DFT results

We ran r2SCAN on Na3Hg2 (space group P42/mnm) and found that its Hg 5d orbital occupancy per atom is 10 and its E$_F$-referenced center of mass of the occupied Hg 5d partial DOS is -7.54 eV. When KLaMgBr6 (space group P-31c) is calculated with r²SCAN+rVV10, the K 3p orbital occupancy per atom is 6.0, the centroid of the occupied K 3p PDOS (E$_{VBM}$ = 0) is -11.53 eV, the La 5d orbital occupancy per atom is 1.6, the La 4f orbital occupancy per atom is 0.2, the centroid of the occupied La 4f PDOS (E$_{VBM}$ = 0) is -0.56 eV and the Br 4p orbital occupancy per atom is 5.6. When Ti$_4$CP$_2$N (space group P$\bar{3}$m1) is calculated with r2SCAN, the N 2p orbital occupancy per atom is 4.2 and the E$_F$-referenced center of mass of the occupied N 2p partial DOS is -5.13 eV. When La3Al2Sn4 (space group C2/m) is calculated with r2SCAN, the Sn 5s orbital occupancy per atom is 1.3, the E$_F$-referenced center of mass of the occupied Sn 5s partial DOS is -8.21 eV, the Sn 5p orbital occupancy per atom is 2.7 and the E$_F$-referenced center of mass of the occupied Sn 5p partial DOS is -3.15 eV. We ran r²SCAN+rVV10 on C$_{19}$H$_{13}$BrO$_3$S (space group P$\bar{1}$) and found that its S 3p orbital occupancy per atom is 1.6, its centroid of the occupied S 3p PDOS (E$_{VBM}$ = 0) is -7.77 eV, its Br 4p orbital occupancy per atom is 5.1 and its centroid of the occupied Br 4p PDOS (E$_{VBM}$ = 0) is -2.85 eV. When FeTlO3 (space group Pnma) is calculated with r²SCAN+U, the O 2p orbital occupancy per atom is 5.0 and the centroid of the occupied O 2p PDOS (E$_{VBM}$ = 0) is -2.61 eV. When niobium indium carbide MAX phase is calculated with r2SCAN, the C 2p orbital occupancy per atom is 3.1 and the E$_F$-referenced center of mass of the occupied C 2p partial DOS is -4.76 eV. When MgInGa$_2$ (space group P4/mmm) is calculated with r2SCAN, the Ga 4p orbital occupancy per atom is 2.2 and the E$_F$-referenced center of mass of the occupied Ga 4p partial DOS is -3.56 eV. When MnPd$_3$Ge$_2$ (space group Pnma) is calculated with r2SCAN, the Ge 4p orbital occupancy per atom is 2.9 and the E$_F$-referenced center of mass of the occupied Ge 4p partial DOS is -4.23 eV. When Pd$_6$As$_2$Se (space group C2/m) is calculated with r2SCAN, the Se 4p orbital occupancy per atom is 4.4 and the E$_F$-referenced center of mass of the occupied Se 4p partial DOS is -3.91 eV. We ran r2SCAN on Sc$_2$TaIr$_9$ (space group P4/mmm) and found that its Sc 3d orbital occupancy per atom is 2.0, its E$_F$-referenced center of mass of the occupied Sc 3d partial DOS is -2.69 eV, its Ta 5d orbital occupancy per atom is 3.9, its E$_F$-referenced center of mass of the occupied Ta 5d partial DOS is -3.66 eV, its Ir 5d orbital occupancy per atom is 7.9 and its E$_F$-referenced center of mass of the occupied Ir 5d partial DOS is -3.07 eV. When CoRuS$_4$ (space group P2$_1$/c) is calculated with r2SCAN, the Co 3d orbital occupancy per atom is 7.8, the E$_F$-referenced center of mass of the occupied Co 3d partial DOS is -2.05 eV, the Ru 4d orbital occupancy per atom is 7.1, the E$_F$-referenced center of mass of the occupied Ru 4d partial DOS is -2.88 eV, the S 3p orbital occupancy per atom is 4.2 and the E$_F$-referenced center of mass of the occupied S 3p partial DOS is -5.37 eV. We ran r2SCAN on Ti$_4$V$_2$Ge$_3$C$_3$ (space group C2/c) and found that its Ge 4p orbital occupancy per atom is 2.9, its E$_F$-referenced center of mass of the occupied Ge 4p partial DOS is -3.59 eV, its C 2p orbital occupancy per atom is 3.3 and its E$_F$-referenced center of mass of the occupied C 2p partial DOS is -4.06 eV. When Mg$_2$Pd$_6$Ag (space group P4$_2$/mnm) is calculated with r2SCAN, the Pd 4d orbital occupancy per atom is 9.5, the E$_F$-referenced center of mass of the occupied Pd 4d partial DOS is -2.40 eV, the Ag 4d orbital occupancy per atom is 9.8 and the E$_F$-referenced center of mass of the occupied Ag 4d partial DOS is -4.70 eV. When YNi$_9$In$_2$ (space group P4/mbm) is calculated with r2SCAN, the Y 4d orbital occupancy per atom is 2.3, the E$_F$-referenced center of mass of the occupied Y 4d partial DOS is -2.78 eV, the Ni 3d orbital occupancy per atom is 8.8, the E$_F$-referenced center of mass of the occupied Ni 3d partial DOS is -2.12 eV, the In 5s orbital occupancy per atom is 1.2 and the E$_F$-referenced center of mass of the occupied In 5s partial DOS is -6.80 eV. When SrMnGaP (space group P4/nmm) is calculated with r²SCAN+rVV10, the Mn 3d orbital occupancy per atom is 5.6, the E$_F$-referenced center of mass of the occupied Mn 3d partial DOS is -3.67 eV, the Ga 4s orbital occupancy per atom is 1.3, the E$_F$-referenced center of mass of the occupied Ga 4s partial DOS is -5.78 eV, the Ga 4p orbital occupancy per atom is 2.2 and the E$_F$-referenced center of mass of the occupied Ga 4p partial DOS is -2.47 eV. We ran r²SCAN+U on TlCe(CO$_3$)$_2$ (space group C2/c) and found that its Tl 6s orbital occupancy per atom is 1.9, its centroid of the occupied Tl 6s PDOS (E$_{VBM}$ = 0) is -4.42 eV, its Tl 6p orbital occupancy per atom is 0.4, its centroid of the occupied Tl 6p PDOS (E$_{VBM}$ = 0) is -5.10 eV, its Ce 5d orbital occupancy per atom is 1.1 and its centroid of the occupied Ce 5d PDOS (E$_{VBM}$ = 0) is -5.99 eV. We ran r2SCAN on Sr$_2$Ti$_4$O$_9$F$_2$ (space group C2/m) and found that its Ti 3d orbital occupancy per atom is 2.0, its centroid of the occupied Ti 3d PDOS (E$_{VBM}$ = 0) is -3.04 eV, its O 2p orbital occupancy per atom is 4.9, its centroid of the occupied O 2p PDOS (E$_{VBM}$ = 0) is -2.12 eV, its F 2p orbital occupancy per atom is 5.7 and its centroid of the occupied F 2p PDOS (E$_{VBM}$ = 0) is -3.06 eV. When RbNa$_5$Be$_8$O$_{11}$ (space group P$\bar{1}$) is calculated with r2SCAN, the Rb 4p orbital occupancy per atom is 5.9, the centroid of the occupied Rb 4p PDOS (E$_{VBM}$ = 0) is -9.25 eV, the O 2p orbital occupancy per atom is 5.1 and the centroid of the occupied O 2p PDOS (E$_{VBM}$ = 0) is -1.91 eV. We ran r2SCAN on TaSbO$_5$ (space group P2$_1$/m) and found that its Ta 5d orbital occupancy per atom is 2.3, its centroid of the occupied Ta 5d PDOS (E$_{VBM}$ = 0) is -3.71 eV, its Sb 5s orbital occupancy per atom is 0.6, its centroid of the occupied Sb 5s PDOS (E$_{VBM}$ = 0) is -7.96 eV, its Sb 5p orbital occupancy per atom is 1.1 and its centroid of the occupied Sb 5p PDOS (E$_{VBM}$ = 0) is -4.19 eV. We ran r2SCAN on LiLaAmSbO$_6$ (space group P$\bar{1}$) and found that its O 2p orbital occupancy per atom is 4.9 and its centroid of the occupied O 2p PDOS (E$_{VBM}$ = 0) is -3.49 eV. We ran r²SCAN+rVV10 on Sr$_5$Sn$_2$Bi$_6$ (space group Pbam) and found that its Sn 5s orbital occupancy per atom is 1.5, its E$_F$-referenced center of mass of the occupied Sn 5s partial DOS is -7.63 eV, its Sn 5p orbital occupancy per atom is 2.6, its Bi 6s orbital occupancy per atom is 1.8, its E$_F$-referenced center of mass of the occupied Bi 6s partial DOS is -10.72 eV and its Bi 6p orbital occupancy per atom is 4.2. We ran r²SCAN+U on Ti$_6$VO$_{12}$ (space group P$\bar{1}$) and found that its Ti 3d orbital occupancy per atom is 2.0, its centroid of the occupied Ti 3d PDOS (E$_{VBM}$ = 0) is -4.72 eV, its V 3d orbital occupancy per atom is 3.1, its centroid of the occupied V 3d PDOS (E$_{VBM}$ = 0) is -3.11 eV, its O 2p orbital occupancy per atom is 5.0 and its centroid of the occupied O 2p PDOS (E$_{VBM}$ = 0) is -5.24 eV. We ran r²SCAN+rVV10 on Ag2CdSnBr6 (space group R3) and found that its Ag 4d orbital occupancy per atom is 9.9, its centroid of the occupied Ag 4d PDOS (E$_{VBM}$ = 0) is -2.41 eV, its Cd 4d orbital occupancy per atom is 10, its centroid of the occupied Cd 4d PDOS (E$_{VBM}$ = 0) is -8.27 eV, its Sn 5s orbital occupancy per atom is 2.0 and its centroid of the occupied Sn 5s PDOS (E$_{VBM}$ = 0) is -5.22 eV.